Computed values

| Crystal | Space group | System | Method | Remark | Result |
|---|---|---|---|---|---|
| Ag2ZnPt | No. 187 | - | SevenNet-0 (machine-learned potential) | without LO-TO splitting | ω_max(Γ) 191 cm-1 |
| PdZr2 | I4/mcm | - | BLYP | - | N(E) within ~0.2 eV of E_F 1.311 states/eV per atom |
| SnGa2Al2As2Se | No. 5 | - | TM | - | effective mass of electrons 0.11 m_0 |
| NbTiS3Se | No. 8 | - | rVV10 | - | E_f -1.20 eV/atom |
| VNbMnO6 | No. 1 | - | r2SCAN | - | magnetization M 0.56 μ_B/atom |
| infinite-layer CuCaO2 | - | ε_[100] = +2%, uniaxial | r2SCAN | - | V/N 11.7 Å3/atom |
| NaLi2AcP2 | P-3m1 | - | SCAN+rVV10 | doubtful: the cell isn't fully relaxed | effective mass of electrons 0.45 m_0 |
| NbAlCa2O6 | No. 225 | - | r2SCAN+D3(BJ)-ATM | - | mean electronic dielectric constant ε_∞ 4.248; zero-frequency electronic refractive index (directional average) 2.061; signed birefringence (n_ε − n_ω) 0.000 |